compound	symmetry	system	functional	remark	result
platinum	Fm-3m	stretched along [100], otherwise unconstrained	r2SCAN	not checked against measurements; a lower, probably false magnetic state was set aside; approximate; only a few wavevectors were tested	true stress at the first instability (an elastic one) 8.31 GPa; engineering tensile strain at the first instability 6.0 %
zirconium nitride	Fm-3m	uniaxial tension along [111] superimposed on a constant hydrostatic tensile stress of 2 GPa, other stress components relaxed, stress and strain relative to the hydrostatic state	r2SCAN	not checked against measurements; approximate; only a few wavevectors were tested	true stress at the first instability (by a soft phonon) 56.2 GPa; engineering tensile strain at the first instability 18.5 %
CuBe	Pm-3m	sheared along [001] on (110), cell otherwise free to relax	r2SCAN	not checked against measurements; approximate; only a few wavevectors were tested	true stress at the first instability (by a soft phonon) 14.8 GPa; engineering shear strain at the first instability 13.1 %
zirconium carbide	Fm-3m	stretched along [111], otherwise unconstrained	r2SCAN	not checked against measurements; approximate; only a few wavevectors were tested	true stress at the first instability (by a soft phonon) 56.3 GPa; engineering tensile strain at the first instability 16.1 %